Simulation summary

tetragonal TiPtO₄ (P-42₁m) by LDA (remark: doubtful: it includes the strain energy of another functional's geometry) -> relative energy vs. P2/m ordering 7.963 meV/atom
rhombohedral BaSrIrMg (R3m), ε_biax = -2.4% in the (0001) plane by vdW-DF2 -> density of electronic states g(E) within roughly 0.2 eV on either side of the Fermi level 0.723 states/eV per atom
Ru5Rh (C2/m), +2.4% biaxial strain in the (001) plane, other dimensions held by r²SCAN+rVV10 -> density of electronic states g(E) within roughly 0.4 eV on either side of the Fermi level 0.935 states/eV per atom
TaRuCoAl (Pmmm), on the lattice of TaRuCoCu by AM05 -> density of electronic states g(E) within roughly 0.2 eV on either side of the Fermi level 0.571 states/eV per atom, mean Fermi speed 3.879 10⁵ m/s, largest on-site spin moment 0.000 μB
orthorhombic Cs₄Ag₂AsP (Amm2) by HSE06 -> calculated electronic band gap 1.7 eV
monoclinic NaAlCr₂O₈ (C2/m) by r2SCAN -> volume per atom 13 Å^3/atom
Ti7P3 (P63mc) by PBEsol -> formation energy from the elements -1.0 eV atom⁻¹
tetragonal Ta₅VAg₂ (P-4m2) by MACE-MPA-0 (machine-learned potential) -> bulk modulus K 149 GPa
monoclinic Nb₂BiS₆ (C2/m) by r2SCAN -> volume per atom 24 Å^3/atom
tetragonal Ag₂NiGeSe₄ (I-4), antiferromagnetic order between adjacent (110) planes by HSE06 (remark: doubtful) -> volume per atom 25 Å^3/atom
rhombohedral KTlMnSnI₆ (R3) by LAK (remark: doubtful: it includes the strain energy of another functional's geometry) -> formation energy from the elements -1.0 eV atom⁻¹
monoclinic BaZrTi₂O₇ (C2) by r2SCAN (remark: doubtful: two programs disagree under PBEsol) -> conduction-band effective mass 2.12 m₀
trigonal Nb₂Ti₃V₄ (P-3m1), +2% equibiaxial strain in (0001), other strain components zero by PBEsol -> calculated electronic band gap 0.0 eV
hexagonal Cu₆InSn (P-6m2) by r2SCAN -> density of electronic states g(E) within roughly 0.2 eV on either side of the Fermi level 0.280 states/eV per atom
triclinic CdHgZn₂S₄ (P1) by Stillinger-Weber (force field) -> Hill shear modulus 29.34 GPa, E_Hill 77.94 GPa, frequency of the highest optical mode at Γ in the computed cell 449.3 1/cm, relative energy vs. I-4 ordering 5.698 meV/atom, Hill-averaged Poisson ratio 0.328, speed of sound (longitudinal, polycrystalline) 4.640 km/s
HfPo (P63/mmc) by PBEsol -> formation energy from the elements -0.2 eV atom⁻¹
monoclinic NiPtBi₃ (P2₁/m), under 6 GPa pressure by PBEsol -> volume per atom 21 Å^3/atom
trigonal LiGeBiS₃ (P3m1) by PBEsol -> bulk modulus K 50 GPa
tetragonal Sc₄Ru (I4/m), in the unit cell of Sc₄Co by LDA -> density of electronic states g(E) within roughly 0.2 eV on either side of the Fermi level 1.111 states/eV per atom
tetragonal Sn₂PbS₃ (I4/mmm), in the unit cell of Sn₂HgS₃ by r²SCAN+rVV10 -> elastic stiffness constant C44 11.78 GPa, Hill-averaged Poisson ratio 0.327
orthorhombic AuCu₃ (Pmm2) by EAM (force field) -> bulk modulus K 120 GPa; vs observed: AuCu3 (phase not stated): bulk modulus 151.8 GPa (300 K, cubic, from single-crystal elastic constants)
tetragonal Mn₃GeTe₄ (I-42m) by PET-OMat-S (machine-learned potential) (remark: not the ground state) -> bulk modulus K 26 GPa
orthorhombic lithium oxide (Pnma) by mBJ (remark: doubtful) -> hole effective mass (harmonic mean over directions) 1.905 m₀
BeP2 (P21/c), at 5 GPa by MS2 -> hole effective mass (harmonic mean over directions) 0.456 m₀
FeNi5Au2N2 (I4/mmm) by PET-OMat-S (machine-learned potential) -> volume per atom 11 Å^3/atom
TaNbC2 (P2/m), P4/mmm order by PET-MAD-S 1.6 (machine-learned potential) -> relative energy vs. P2/m ordering 4.042 meV/atom
orthorhombic YAlGeO₅ (Pbam), sheared by +3.38% between the [100] and [001] axes by r2SCAN -> elastic strain energy 4.297 meV/atom, shear stress 3.828 GPa
tetragonal Pb₂Zn₂SeTe₃ (P-4m2) by HSE06 -> strong-absorption onset (α = 10 μm⁻¹) 1.864 eV, reflectance at 589 nm 32.59 %, n(589 nm) 3.567, 589 nm extinction coefficient 0.557, n(193 nm) 1.261, 193 nm extinction coefficient 1.926
orthorhombic H₄Hg₂N₂BrCl (Pmm2), ε_biax = -2.4% in the (001) plane by HSE06 -> lattice parameter along the a axis 4.398 Å, b 6.699 Å, lattice parameter c 5.471 Å, density 5.651 g/cm3, mean nearest-neighbor separation 1.528 Å, min. H–1NN distance 1.021 Å
hexagonal Hf₄Ni₃ (P6/mmm), in the unit cell of Ta₄Ni₃ by MACE-MPA-0 (machine-learned potential) -> Hill shear modulus 66.22 GPa, E_Hill 180.8 GPa, elastic stiffness constant C11 357.5 GPa, elastic stiffness constant C12 169.5 GPa, elastic stiffness constant C13 154.4 GPa, elastic stiffness constant C33 342.7 GPa
vanadium(III) chloride, ultrathin sheet by PBEsol -> density of electronic states g(E) within roughly 0.2 eV on either side of the Fermi level 0.968 states/eV per atom, spin polarization near EF 100 %, largest on-site spin moment 1.667 μB
tetragonal SrCdF₄ (I4₁/a) by SevenNet-l3i5 (machine-learned potential) (remark: without LO-TO splitting) -> maximum zone-center phonon frequency (no LO-TO splitting) 374 1/cm